Calculated properties

CaF6K2Mg (Fm-3m, No. 225); MVS (remark: doubtful); m_h* (harmonic average over directions): 3.350 m0
B2BaMgO6Sr (Cm, No. 8); vdW-DF-C09 (remark: doubtful); m_h* (harmonic average over directions): 1.323 m0
CuLuOS (Cmme, No. 67); GGA-PBEsol; m_h* (harmonic average over directions): 0.387 m0; VRH shear modulus G: 35.53 GPa; E_VRH: 94.96 GPa; Poisson's ratio (Hill): 0.336; longitudinal wave velocity of the polycrystalline aggregate: 4.271 km s⁻¹
Rb2CaBr2I2 (I4/mmm); r²SCAN (remark: doubtful); m_h* (harmonic average over directions): 1.747 m0
Cd2GeSe4 (I-42m, No. 121); r2SCAN+D3(BJ)-ATM; m_h* (harmonic average over directions): 0.761 m0
Sn2Pb3S3Se2 (R-3m); HISS (remark: doubtful); m_h* (harmonic average over directions): 0.097 m0
Ag2BiGaS4 (I-4, No. 82); r2SCAN+D3(BJ)-ATM; m_h* (harmonic average over directions): 0.730 m0
INaO6Ra2 (Fm-3m, No. 225); r²SCAN (remark: doubtful); m_h* (harmonic average over directions): 2.472 m0
RbZnP (P63/mmc); TM; m_h* (harmonic average over directions): 0.202 m0
Ag2SnGeCl6 (R3); r2SCAN+rVV10+SOC (remark: doubtful); m_h* (harmonic average over directions): 2.380 m0
Se3Sn2Sr (P-3m1, No. 164); TASK; m_h* (harmonic average over directions): 0.209 m0
Ba8Ge3O16Si (Pm, No. 6); GGA-PBEsol (remark: doubtful); m_h* (harmonic average over directions): 2.966 m0
BrHSTl2 (P21/m, No. 11); LDA; m_h* (harmonic average over directions): 0.826 m0
ClLaSe (F-43m, No. 216); vdW-DF-C09 (remark: doubtful); m_h* (harmonic average over directions): 0.806 m0
CsTlIn2Br4 (P2/m); BLYP (remark: doubtful); m_h* (harmonic average over directions): 1.502 m0
HNSr (I4mm, No. 107); SCAN (remark: doubtful); m_h* (harmonic average over directions): 0.878 m0